DFT results

Crystal & Space group & Functional & Largest longitudinal piezoelectric stress constant [C/m²] & Maximum longitudinal piezoelectric coefficient d$_{33}$* [pC/N] & Largest shear piezoelectric modulus d [pC/N] & Magnitude of d$_h$ [pC/N] & Longitudinal g$_{max}$ [mV m/N] & Maximum thickness-mode electromechanical coupling coefficient k_t² [%] \\
\hline
MnInGaF6 & P312 & r²SCAN+U and HSE06 & 0.32 & 14.5 & 30.1 & 0.0 & 150 & 1.6 \\